Calculated properties

orthorhombic Pt₅Al₃ in Pbam, Ni substituting for Pt (next to 5 Al and 7 Pt), 1 in every 20 substituted
functional: DFT-PBEsol
substitution energy: 0.41 eV